Calculated properties

Compound; System; Theory; Remark; Result
V_As defect in the vicinity of the interface between Al₂O₃ and the Ga-terminated (001) surface of GaAs; 1.7 Å deep in GaAs, from interface 1 at its cation-terminated top (001) face bordering Al₂O₃; DFT-r2SCAN; "one site in one model; one charge is only metastable; includes a wider rearrangement of the stack; the same calculation in HSE06 missed its lab check"; "transition level above valence band of GaAs (+3/+1) -0.24 eV; transition level above valence band of GaAs (+2/+1) -0.82 eV"
Ga-site vacancy close to the HfO₂/GaAs(110) interface; IF 2, lower (110) GaAs face against HfO₂, depth 1.1 Å in GaAs, NN: 3 As, 1 O; DFT-HSE06; "one site in one model; one charge is only metastable; includes a wider rearrangement of the stack; the defect moves or rebonds away from this site; not converged with the cell's size; this method missed its lab check"; "transition level above valence band of GaAs (-1/-2) 1.51 eV; transition level below conduction band of GaAs (-1/-2) -0.26 eV; transition level above valence band of amorphous HfO2 (-1/-2) 4.63 eV; transition level below conduction band of amorphous HfO2 (-1/-2) 0.93 eV"